Relaxed structures from a DFT study of interstitial Ge near the interface of HfO2/SiO2 on Si0.75Ge0.25(001) strained to Si

They can include metastable forms and reference structures, such as a clean host or a free molecule. Learned potentials proposed many of the starting structures, and made any amorphous part.

A periodic cell (Ge45H8Hf66O260Si200, charge +1, net moment 1 μB), relaxed in HSE06:
579
Lattice="10.8885 10.8885 0 -10.8885 10.8885 0 1.0626 -0.3853 38.1647" pbc="T T T"
O -2.593 8.115 0.145
O -8.061 13.645 0.099
O 2.834 13.633 0.098
O -2.588 19.034 0.133
Si -1.443 9.258 0.222
Si -6.858 14.737 0.239
Si 4.033 14.736 0.237
Si -1.412 20.158 0.208
Si 1.586 1.734 0.343
Si -6.831 9.386 0.292
Si 1.566 12.648 0.338
Si 1.992 17.944 0.297
Si -3.706 6.969 0.419
Si 1.912 7.018 0.38
Si 3.976 9.372 0.4
Si -3.681 17.87 0.392
Si -1.771 3.557 0.506
Si -3.407 12.685 0.51
Si 7.48 12.676 0.502
Si -1.772 14.454 0.503
Si 0.238 19.022 1.509
Si 0.193 8.139 1.56
Ge -5.318 8.176 1.645
Ge 5.579 8.161 1.642
Ge -8.072 10.937 1.559
Si 8.499 10.93 1.643
Ge 2.756 10.968 1.603
Si -5.23 13.658 1.629
Si 5.659 13.65 1.626
Si 3.052 16.385 1.644
Si 3.051 5.482 1.674
Si -2.402 10.929 1.653
Ge -2.599 16.278 1.743
Ge 0.048 2.746 1.771
Ge -2.609 5.374 1.752
Ge 0.042 13.654 1.78
Si -6.609 12.254 2.949
Ge 1.528 4.194 3.021
Si -1.114 6.767 2.992
Si -9.385 9.518 2.98
Si 1.48 9.512 3.017
Ge -3.894 9.605 2.988
Ge 7 9.613 2.979
Si 4.282 12.257 2.957
Ge 1.539 15.102 3.008
Si -1.087 17.673 2.961
Si -6.572 6.795 3.116
Si 4.316 6.795 3.128
Si -3.993 14.983 3.141
Si -1.139 1.284 3.182
Si -3.998 4.082 3.151
Si -1.14 12.175 3.179
Ge -2.5 19.036 4.349
Si -2.56 2.707 4.432
Ge -2.512 8.15 4.367
Si -7.994 8.195 4.375
Si 2.895 8.194 4.39
Si -5.296 10.927 4.388
Si 5.593 10.922 4.389
Ge -7.971 13.61 4.37
Si -2.56 13.601 4.428
Ge 2.912 13.62 4.367
Si 0.179 16.393 4.446
Si -5.261 5.467 4.525
Si 0.177 5.495 4.457
Si 5.636 5.467 4.53
Si -10.646 10.837 4.478
Si 0.227 10.847 4.499
Si 1.57 1.358 5.813
Si -1.178 4.085 5.792
Si 4.24 4.099 5.79
Si -3.872 6.821 5.837
Si 1.546 6.846 5.764
Si 7.027 6.827 5.831
Si -6.624 9.543 5.774
Si -1.172 9.511 5.788
Si 4.267 9.544 5.782
Si 9.724 9.513 5.774
Si -3.93 12.256 5.755
Si 1.571 12.254 5.816
Si 6.959 12.251 5.758
Si -1.175 14.98 5.783
Si 4.239 14.989 5.792
Si 1.548 17.74 5.756
Ge -2.554 10.89 7.143
Ge 8.34 10.885 7.138
Si 0.193 2.726 7.166
Si -2.5 5.465 7.182
Ge 2.888 5.474 7.167
Ge 0.165 8.146 7.181
Si -5.252 8.192 7.173
Si 5.643 8.191 7.172
Si -7.941 10.924 7.175
Si 2.947 10.928 7.177
Ge -5.291 13.604 7.151
Si 0.19 13.621 7.166
Ge 5.596 13.603 7.15
Si -2.496 16.355 7.179
Ge 2.884 16.366 7.164
Ge 0.164 19.034 7.175
Si -1.168 1.363 8.524
Ge -3.91 4.115 8.55
Si -6.59 6.813 8.543
Si 4.303 6.813 8.543
Ge -9.338 9.564 8.549
Si -1.169 12.255 8.524
Ge -3.908 15.006 8.548
Si 1.524 4.1 8.552
Si -1.182 6.793 8.603
Si -3.901 9.534 8.564
Si 6.993 9.533 8.564
Ge 1.551 9.566 8.552
Si -6.612 12.255 8.588
Si 4.277 12.256 8.591
Si 1.524 14.992 8.552
Si -1.18 17.683 8.601
Si 2.931 2.79 9.901
Si -5.278 5.468 9.947
Si 5.613 5.468 9.948
Si -2.545 8.183 9.942
Si 8.345 8.181 9.943
Si -5.215 10.913 9.938
Si 0.128 10.892 9.913
Si 5.676 10.913 9.937
Si 11.017 10.889 9.914
Si 2.93 13.681 9.901
Si 0.192 5.444 9.953
Ge -7.94 8.169 9.958
Ge 2.952 8.17 9.957
Ge -2.544 13.583 9.953
Ge 8.345 13.581 9.952
Si 0.191 16.334 9.954
Si 1.537 1.392 11.127
Si 1.536 12.282 11.128
Si -1.2 4.109 11.283
Si -3.922 6.83 11.278
Si 1.548 6.803 11.327
Si 6.968 6.83 11.28
Si -1.211 9.543 11.349
Si -6.529 9.553 11.287
Si 4.362 9.554 11.287
Si -1.2 14.999 11.285
Si 1.546 17.692 11.33
Si 4.291 4.111 11.355
Si 9.678 9.542 11.351
Si -3.903 12.227 11.399
Si 6.987 12.227 11.399
Si 4.29 15 11.356
Ge 0.157 2.654 12.542
Ge -7.947 10.99 12.502
Ge 2.943 10.991 12.501
Ge 0.157 13.543 12.544
Ge -2.574 5.476 12.682
Si 2.964 5.534 12.704
Ge -5.216 8.187 12.75
Si 0.191 8.18 12.676
Ge -2.574 16.364 12.686
Si 2.963 16.422 12.706
Si 0.19 19.067 12.679
Ge 5.674 8.188 12.751
Si -2.566 10.861 12.8
Si 8.323 10.86 12.801
Si -5.244 13.619 12.76
Si 5.644 13.619 12.759
Ge 1.551 4.072 13.878
Si -9.259 9.59 13.869
Si 1.63 9.59 13.867
Ge 1.55 14.96 13.881
Si -1.164 6.848 14.065
Si -6.618 12.217 14.065
Si -1.132 12.201 14.061
Si 4.271 12.218 14.066
Si 9.758 12.201 14.06
Si 6.969 14.993 14.146
Si -1.165 17.736 14.068
Si 4.224 6.912 14.184
Si -3.921 14.991 14.15
Si 4.224 17.8 14.186
Ge -3.866 9.518 14.348
Ge 7.023 9.518 14.349
Si 2.626 2.498 15.226
Si 0.007 5.209 15.216
Si 2.625 13.386 15.227
Si 0.006 16.096 15.219
Si 0.537 0.174 15.294
Si -2.195 2.969 15.303
Si -7.644 8.77 15.342
Si 3.244 8.77 15.34
Si 0.537 11.062 15.293
Si -2.196 13.855 15.308
Si -5.054 5.755 15.446
Si 5.832 5.756 15.447
Si -5.847 10.42 15.385
Si 5.041 10.42 15.385
Si -2.646 7.825 15.627
Si 8.242 7.825 15.63
O 1.55 1.378 15.729
O 1.55 12.265 15.73
O -1.094 4.102 15.774
O -1.095 14.988 15.777
O -3.832 6.743 15.885
O 7.055 6.743 15.887
H 0.767 5.818 16.326
H 0.766 16.705 16.329
O 3.056 3.294 16.571
O -2.736 13.09 16.646
O 8.152 13.093 16.641
O 3.055 14.182 16.573
O 0.298 10.243 16.697
O 0.298 21.133 16.699
O 2.469 8.648 16.812
H -5.608 10.848 16.793
H 5.279 10.848 16.793
O 2.469 19.538 16.814
O 5.121 5.392 16.867
O 5.126 16.275 16.866
O -1.994 8.064 17.12
O -1.996 18.953 17.123
Si 1.273 9.362 17.667
Si 1.273 20.251 17.669
Si 2.586 3.377 18.112
Si -3.031 13.602 18.15
Si 7.859 13.599 18.146
Si 2.586 14.268 18.114
O -4.421 14.425 18.068
O 6.465 14.417 18.074
O 1.066 3.979 18.226
O -0.848 5.911 18.165
O 1.066 14.869 18.228
O -0.849 16.8 18.166
Si 5.309 4.642 18.274
Si 5.312 15.528 18.275
Si -1.099 7.497 18.356
O 0.329 8.252 18.368
Si -1.099 18.387 18.358
O 0.329 19.141 18.368
O -1.666 3.471 18.627
O -1.666 14.36 18.63
O -8.221 12.79 18.736
O 2.667 12.793 18.74
O 3.82 4.212 18.781
Si -0.388 4.485 18.798
O -8.929 10.262 18.826
O 1.961 10.263 18.822
O 3.821 15.103 18.782
Si -0.388 15.374 18.799
O -3.414 12.378 19.108
O 7.485 12.367 19.096
O -4.946 5.566 19.446
O 5.935 5.567 19.449
Si -8.832 11.641 19.669
Si 2.056 11.64 19.669
O -1.869 7.743 19.79
O -1.868 18.632 19.793
O 0.554 1.258 20.041
O 0.553 12.144 20.041
O -4.224 10.071 20.127
O 6.67 10.067 20.123
O -0.174 4.71 20.372
Si -3.358 11.431 20.399
Si 7.534 11.428 20.393
O -0.176 15.599 20.373
O -1.769 11.133 20.61
O 9.123 11.134 20.617
Si -4.509 5.183 20.959
O -7.969 11.466 21.018
O 2.918 11.462 21.017
Si -4.515 16.07 20.96
Si -0.499 1.023 21.213
O -3.068 4.531 21.247
Si -0.504 11.908 21.211
O -3.074 15.42 21.246
Si -1.69 7.981 21.384
Hf -4.889 8.79 21.446
Hf 5.997 8.789 21.442
Si -1.694 18.869 21.388
O -5.615 15.043 21.598
O 5.274 15.048 21.593
O -4.515 6.654 21.663
O 6.365 6.651 21.666
O 3.249 5.758 21.838
O -0.529 8.938 21.776
O -3.824 12.099 21.785
O 7.059 12.104 21.773
O 3.245 16.65 21.829
O -0.54 19.831 21.787
Hf -1.178 4.458 21.982
O -6.732 8.229 22.046
Hf -1.183 15.342 21.98
O -0.855 2.406 22.058
O 4.158 8.226 22.068
O -0.86 13.292 22.055
O -1.57 6.568 22.232
O 7.842 8.548 22.197
O -3.038 8.55 22.198
O -1.574 17.455 22.233
O 2.845 3.149 22.333
O 1.561 7.703 22.316
O 2.847 14.039 22.326
Si 3.884 15.259 22.349
O 1.559 18.599 22.308
Si 3.885 4.366 22.359
O 0.165 0.278 22.492
Si 3.017 7.184 22.542
O 0.155 11.162 22.492
Si 3.017 18.079 22.529
O -5.466 10.251 22.73
O 5.415 10.256 22.719
Hf -7.759 11.925 22.924
Hf 3.131 11.923 22.922
O 0.387 4.802 23.311
Hf 0.701 9.234 23.289
O 0.384 15.689 23.303
Hf 0.702 20.126 23.288
O -8.289 9.961 23.443
O 2.596 9.961 23.443
Hf -3.312 6.629 23.481
Hf -3.319 17.512 23.481
Hf -4.311 11.735 23.672
Hf 6.575 11.74 23.659
O -6.003 12.819 23.724
O 4.886 12.823 23.723
O 1.587 1.82 23.888
O 1.584 12.707 23.876
O 3.841 4.591 24.016
O -4.419 5.004 23.986
O 3.84 15.486 24.005
O -4.424 15.888 23.997
Hf -0.45 1.545 24.105
O -2.035 4.862 24.108
Hf -0.453 12.43 24.102
O -2.039 15.747 24.105
O 3.347 7.2 24.214
O -5.008 7.601 24.208
O 5.879 7.596 24.218
O -2.483 12.869 24.162
O 8.404 12.87 24.156
O 3.348 18.097 24.202
Hf 1.841 3.83 24.338
Hf -6.44 9.19 24.279
Hf 4.45 9.186 24.272
Hf 1.841 14.718 24.325
O 0.574 7.828 24.823
O 0.572 18.717 24.818
Hf -0.464 6.032 24.887
O -2.162 7.435 24.942
O -0.246 10.611 24.893
O 10.641 10.615 24.893
Hf -0.464 16.919 24.876
O -2.163 18.322 24.936
O -4.665 10.153 25.048
O 6.229 10.155 25.026
Hf 5.04 16.802 25.146
Hf 5.039 5.912 25.16
O -7.174 11.219 25.23
O 3.717 11.219 25.225
Hf -3.39 14.491 25.177
Hf 7.501 14.494 25.171
O 0.115 3.062 25.422
O 0.115 13.95 25.413
O 1.374 5.483 25.618
O 1.373 16.371 25.607
O -4.319 12.565 25.679
O 6.573 12.561 25.677
Hf -6.356 13.076 25.854
Hf 4.534 13.08 25.852
O 2.711 13.894 26.045
O 2.711 3.01 26.062
O -5.304 14.892 26.111
O 5.586 14.893 26.093
Hf 2.156 7.314 26.17
O -7.177 8.772 26.18
O 3.706 8.773 26.176
Hf 2.158 18.204 26.159
O -4.191 6.268 26.491
O 6.699 6.267 26.5
O 3.756 6.025 26.684
O -2.272 9.759 26.679
O 8.617 9.758 26.677
O 3.754 16.909 26.664
O -1.101 5.995 26.767
O -1.104 16.88 26.757
Hf -2.585 7.573 26.939
Hf 8.313 7.57 26.929
Hf -0.354 10.424 26.942
Hf 10.536 10.427 26.944
Hf -4.053 10.64 26.903
Hf 6.845 10.659 26.876
O 1.461 0.774 27.025
O 1.283 9.117 27.034
O 1.46 11.658 27.018
O 1.286 20.01 27.026
O -2.904 3.749 27.069
Hf -7.863 10.47 27.064
Hf 3.028 10.472 27.054
O -2.903 14.638 27.075
O -0.957 1.452 27.203
O -0.956 12.338 27.2
Hf 0.943 2.713 27.319
Hf 0.939 13.597 27.306
O -6.201 11.802 27.509
O 4.69 11.796 27.503
O -4.381 8.827 27.721
O 6.48 8.841 27.68
Hf -4.377 4.918 28.054
Hf -4.374 15.805 28.064
O 1.943 6.9 28.232
O -0.911 7.924 28.188
O 1.944 17.786 28.215
O -0.903 18.813 28.172
O -3.628 12.023 28.336
O 7.257 12.023 28.335
O -0.502 3.909 28.362
O -0.499 14.794 28.355
O 2.238 3.8 28.496
Hf -2.015 13.381 28.529
Hf 8.873 13.383 28.533
O 2.239 14.674 28.471
O 4.906 14.573 28.633
Hf 3.38 16.358 28.645
Hf 3.389 5.477 28.666
O -2.86 6.163 28.708
O -5.985 14.592 28.665
O -2.854 17.053 28.71
Hf -0.929 5.853 28.906
Hf -0.92 16.742 28.897
O -5.672 6.401 29.003
O 5.226 6.421 29.017
O -8.103 9.706 29.025
O 2.782 9.708 29.026
O -0.261 10.319 29.032
O 10.628 10.322 29.027
Hf 0.834 8.501 29.133
Hf 0.843 19.394 29.124
Hf 5.596 12.772 29.346
Hf -5.295 12.764 29.358
O 0.928 1.869 29.527
Hf -5.119 8.337 29.548
Hf 5.792 8.367 29.5
O 0.925 12.749 29.526
O -3.59 14.335 29.569
O 7.295 14.342 29.566
O -5.486 10.488 29.812
O 5.389 10.482 29.813
O 3.725 12.394 30.048
O -7.16 12.396 30.063
O 0.181 6.932 30.283
O 0.196 17.817 30.262
Hf 2.362 2.971 30.363
O 7.446 8.317 30.423
O -1.619 12.74 30.423
O 9.269 12.751 30.423
Hf 2.356 13.866 30.351
O -3.51 8.208 30.537
O 2.89 15.991 30.53
O 2.888 5.141 30.562
Hf -7.285 10.361 30.68
Hf 3.585 10.392 30.664
Hf 0.004 11.364 30.735
Hf 10.897 11.367 30.737
O -1.342 4.635 30.92
O -1.34 15.521 30.909
O 4.422 8.474 31.047
O 0.93 9.343 31.046
O 0.933 20.242 31.033
O -6.47 8.482 31.058
O -5.026 13.357 31.41
O 5.857 13.363 31.399
Hf -2.943 14.086 31.548
Hf 7.93 14.109 31.551
O 1.947 0.839 31.764
O 1.073 3.681 31.834
O 1.958 11.71 31.762
O 1.072 14.561 31.823
Si 7.767 8.422 32
Si -0.304 4.48 32.133
Si -3.174 8.387 32.102
Si -0.297 15.373 32.121
O 3.531 3.406 32.218
O -3.814 4.901 32.242
O 3.518 14.263 32.209
O -3.813 15.758 32.241
Hf 0.273 7.858 32.301
O -1.681 18.733 32.292
Hf 0.309 18.745 32.286
O -1.712 7.831 32.358
O -1.003 10.952 32.433
O 9.887 10.975 32.433
O 2.412 18.093 32.418
O 2.413 7.211 32.521
O -3.42 9.926 32.502
O 7.482 9.933 32.47
Hf 2.503 5.18 32.623
Hf 2.532 16.066 32.614
O 6.554 7.541 32.727
Si -6.053 13.48 32.674
Si 4.834 13.473 32.666
O 0.361 5.8 32.775
O -3.06 12.566 32.795
O 7.82 12.58 32.792
O 0.362 16.689 32.767
O -4.379 7.564 32.915
O -7.667 9.832 32.864
O 3.221 9.82 32.879
Hf 4.146 7.984 32.985
O -6.648 12.011 33.048
O 4.254 11.994 33.037
Hf -6.816 7.947 33.118
Si -2.467 11.108 33.092
Si 8.418 11.121 33.082
O 4.727 16.822 33.086
O -1.109 3.57 33.242
Si -4.517 5.914 33.245
Si 6.424 5.941 33.201
O 4.769 5.984 33.186
Si 2.75 11.348 33.153
Si -8.148 11.351 33.153
O -1.109 14.456 33.225
O -5.463 14.187 34.02
O 5.424 14.183 34.009
O 0.289 8.676 34.117
O 0.314 19.604 34.08
O 1.909 0.767 34.465
O 1.92 11.65 34.465
O 2.405 5.121 34.609
O 7.213 5.911 34.632
O 2.448 16.076 34.575
O -3.731 5.809 34.669
O -2.61 10.941 34.717
O 8.259 10.933 34.704
Si -0.914 3.41 34.901
Si -0.904 14.301 34.882
O 3.443 18.478 34.974
O 3.4 7.475 35.168
O 0.618 13.752 35.23
O 0.61 2.862 35.252
O -1.282 4.886 35.438
O -1.679 7.443 35.408
O -2.097 13.381 35.422
O 8.787 13.363 35.428
O -1.251 15.785 35.412
O -1.598 18.354 35.396
O 3.478 2.505 35.499
Si -0.185 8.103 35.534
O 3.48 13.398 35.49
Si -5.787 13.654 35.54
Si 5.105 13.657 35.534
Si -0.102 19.03 35.517
Si 1.945 1.928 35.601
Si -2.436 6.028 35.631
Si 1.95 12.825 35.592
Si -2.365 16.953 35.604
Si 2.46 17.324 35.595
Si 2.311 6.298 35.679
Si -3.08 12.115 35.72
Si 7.797 12.104 35.715
O -4.692 12.44 35.671
O 6.186 12.427 35.657
Ge 5.135 7.718 35.829
O 0.847 6.903 35.894
O 0.959 17.87 35.871
O -0.086 9.162 36.789
O 5.433 14.638 36.795
O -5.469 14.656 36.794
O -0.063 20.086 36.78
O 1.853 12.127 37.048
O 1.858 1.229 37.056
O -3.045 5.959 37.13
O 2.846 16.747 37.067
O -3.013 16.879 37.091
O 2.728 5.792 37.16
O 8.093 11.641 37.224
O -2.773 11.657 37.226
H 5.6 9.51 37.253
H -5.117 9.575 37.251
H -0.218 14.497 37.345
H -0.222 3.618 37.353
O -6.883 7.908 37.983
O 3.928 7.887 37.983
